First-principles data

DFT-PBEsol run on SrCu [Pnma, no. 62], B_i^{×}, cell size N_atoms = 32 finished: DOS near EF (about ±0.4 eV) = 0.571 states/eV per atom
mBEEF run on Sr2Ir2GaSi [P4mm], As substituting for Si, 1 in 4 finished: DOS near EF (about ±0.4 eV) = 0.479 states/eV per atom
MS-B86bl run on Au4Ag4Sn [I4/mmm], neutral Au vacancy, 27-atom cell finished: DOS near EF (about ±0.4 eV) = 0.286 states/eV per atom
DFT-HSE06 run on MnCo2Sn [Fm-3m, no. 225] finished: DOS near EF (about ±0.4 eV) = 0.521 states/eV per atom, spin polarisation in the vicinity of the Fermi level = -57.77 %, largest atomic spin magnetic moment = 4.116 μ_B; vs experimental value: ordered moment = 3.6 μB (L2_1, for Mn)